Calculated properties

(100) mercury(II) sulfide surface [No. 59], film 6.3 angstroms in thickness
functional: DFT (PBEsol)
surface energy per unit area: 0.23 J m-2

rock salt titanium(IV) carbide [No. 225], Cu_Ti, 1-in-16 replacement
functional: HSE06 hybrid DFT
mean density of states in a window of roughly ±0.4 eV centred on E_F: 0.143 states/eV per atom

(100) KLiMgO2 surface [No. 12], film 9.3 angstroms in thickness
functional: HISS
VBM depth below vacuum: 5.84 eV

InSbS [No. 8]
functional: rev-vdW-DF2
harmonic mean of the directional hole effective masses: 0.411 m_0

SbSe [No. 12], sheet, thickness of 2 layers
functional: TM
remark: doubtful
E_vac − E_F: 4.68 eV

Y3C, (11-20) film, ~7 Å thick, outermost Y replaced by Lu
functional: HISS+SOC
calculated bandgap: 0.00 eV

scandium orthovanadate [No. 13], neutral vanadium-on-Sc antisite, 48-atom supercell, elemental reference states
functional: BLYP
remark: doubtful: it includes the strain energy of another functional's geometry
formation enthalpy: 3.68 eV

Mn4PSbAs2 [No. 8]
functional: r2SCAN meta-GGA
remark: doubtful: this method may have relaxed the cell to another structure than the given one
magnetic moment per atom: 1.80 Bohr magnetons per atom

(010) RbAu2PSe4 surface [No. 23], film 16.0 angstroms in thickness
functional: DFT-LDA
remark: doubtful: it includes the strain energy of another functional's geometry
surface energy per unit area: 0.16 J m-2

(001) fcc thulium surface, film 7.5 angstroms in thickness
functional: DFT (PBEsol)
magnetic moment per atom: 1.00 Bohr magnetons per atom

TiCo6Sn6 [P6/mmm]
functional: r2SCAN meta-GGA
magnetic moment per atom: 0.67 Bohr magnetons per atom

Ag6Al5 [No. 8], Pb_Al (next to 4 Ag and 8 Al), 1-in-15 replacement
functional: r2SCAN+SOC
remark: doubtful: it includes the strain energy of another functional's geometry
substitutional energy: 1.33 eV

(10-10) BaPdGe2 surface [No. 166], film 12.4 angstroms in thickness
functional: HSE06 hybrid DFT
E_vac − E_F: 3.43 eV

Hf2ZrS2Se4 [No. 164]
functional: HSE06+D3(BJ)
calculated widest band gap in the vicinity of the Fermi level: 0.799 eV
calculated E_gap (HOMO-LUMO): 0.799 eV

Rb2MoO2S2 [C2/c], (001) surface, 8.4 Å film
functional: r2SCAN meta-GGA
surface energy per unit area: 0.16 J m-2

Sc2SbSe [No. 187], Sn_Sb, 1-in-12 replacement
functional: HSE06 hybrid DFT
substitutional energy: 1.05 eV